hafnium oxide (HfO2) (Pca21, no. 29), substitutional Si impurity at the Hf site paired with a substitutional Mg impurity at the Hf site (SiHf–MgHf), charge -1, spin 1/2, about C1 symmetry, nucleus: O with 1 Si at 1.75 Å and 1 Hf at 2.44 Å, with the most spin by PBEsol on HSE06 geometries (remark: this charge is never the stable one; the electron may be partly the host's own) → isotropic ¹⁷O hyperfine coupling a -29.4 MHz, axial ¹⁷O hyperfine coupling b (A∥ = a + 2b) -94.7 MHz, quadrupole coupling eQVzz/h of ¹⁷O -8.53 MHz, net spin on the atom (in its Voronoi cell) 0.613 electrons
α-alumina (R-3c, no. 167), substitutional La impurity at the Al site paired with a substitutional Ga impurity at the Al site (LaAl–GaAl), charge -1, spin 1/2, about C1 symmetry, nucleus: O with 3 Al at 1.79 to 1.91 Å and 1 Ga at 2.00 Å, 2.0 Å from the atom with the most spin by DD-PBE0 on HSE06 geometries (remark: this charge is never the stable one) → isotropic ¹⁷O hyperfine coupling a -142 MHz, axial ¹⁷O hyperfine coupling b (A∥ = a + 2b) -15.3 MHz, quadrupole coupling eQVzz/h of ¹⁷O 1.78 MHz, net spin on the atom (in its Voronoi cell) 0.100 electrons